the Boltzmann equation for a metal (on r²SCAN's electron-phonon coupling, with PBEsol's spin-orbit correction) gives Mg₂HfN₂ (R3̄m) (spin-orbit: if heavy) a phonon-limited resistivity at 300 K of 14.10 μΩ cm, a phonon-limited resistivity at 300 K along the best direction in r2SCAN, with any correction for spin-orbit coupling of 9.73 μΩ cm, a ratio of the highest to the lowest resistivity by direction in r2SCAN, with any correction for spin-orbit coupling of 14.21, a mean free path of electrons at 300 K in r2SCAN, with any correction for spin-orbit coupling of 21.2 nm and a Drude lifetime of the electrons at 300 K in r2SCAN, with any correction for spin-orbit coupling of 27.2 fs. phonons alone in r²SCAN, at 300 K predicts that MgZrTiB₆ (P6mm) (spin-orbit: if heavy) has a phonon-limited resistivity at 300 K of 6.42 μΩ cm and a mean free path of electrons at 300 K in r2SCAN, with any correction for spin-orbit coupling of 44.2 nm. phonons alone in r²SCAN, at 300 K gives Sc3P2S (P63/mmc) (spin-orbit: if heavy) a phonon-limited resistivity at 300 K of 16.97 μΩ cm and a mean free path of electrons at 300 K in r2SCAN, with any correction for spin-orbit coupling of 15.0 nm. the Boltzmann equation for a metal (on r²SCAN's electron-phonon coupling, with PBEsol's spin-orbit correction) gives Hf2NbHgB4 (P-6m2) (spin-orbit: if heavy) a phonon-limited resistivity at 300 K of 12.86 μΩ cm, a phonon-limited resistivity at 300 K along the best direction in r2SCAN, with any correction for spin-orbit coupling of 9.56 μΩ cm, a ratio of the highest to the lowest resistivity by direction in r2SCAN, with any correction for spin-orbit coupling of 4.37, a mean free path of electrons at 300 K in r2SCAN, with any correction for spin-orbit coupling of 13.9 nm, a Drude lifetime of the electrons at 300 K in r2SCAN, with any correction for spin-orbit coupling of 20.5 fs and a resistivity at 300 K of a square wire 8 nm wide in r2SCAN, with any correction for spin-orbit coupling of 19.4 μΩ cm. phonons alone in r²SCAN, at 300 K gives V₂NH (R3̄m) (spin-orbit: if heavy) a phonon-limited resistivity at 300 K of 20.50 μΩ cm and a mean free path of electrons at 300 K in r2SCAN, with any correction for spin-orbit coupling of 5.0 nm. phonons alone in PBEsol, with the spins held in order, at 300 K predicts that FeNi2 (Pnma) has a phonon-limited resistivity at 300 K of 2.35 μΩ cm and a phonon-limited mean free path of electrons at 300 K of 65.2 nm. phonons alone in PBEsol, with the spins held in order, at 300 K gives YMnFe₄ (F4̄3m) (remark: relaxed again to a volume 10% smaller than its try's) a phonon-limited resistivity at 300 K of 34.22 μΩ cm and a phonon-limited mean free path of electrons at 300 K of 3.4 nm. the Boltzmann equation for a metal (on r²SCAN's electron-phonon coupling, with PBEsol's spin-orbit correction) predicts that Th₃PaC₄ (R3̄m) (spin-orbit: if heavy) has a phonon-limited resistivity at 300 K of 67.97 μΩ cm, a phonon-limited resistivity at 300 K along the best direction in r2SCAN, with any correction for spin-orbit coupling of 51.90 μΩ cm, a ratio of the highest to the lowest resistivity by direction in r2SCAN, with any correction for spin-orbit coupling of 3.44, a mean free path of electrons at 300 K of 4.1 nm, a Drude lifetime of the electrons at 300 K in r2SCAN, with any correction for spin-orbit coupling of 8.9 fs and a resistivity at 300 K of a square wire 8 nm wide in r2SCAN, with any correction for spin-orbit coupling of 74.4 μΩ cm.